Calculated properties

With r²SCAN, we obtain for the (10-12) face of TiMoN2 (space group #194) a surface formation energy of 1.15 J/m2. Calculations on the (114) face of Sc5Ga2Bi (space group #140) with r²SCAN yield a surface formation energy of 1.19 J/m2.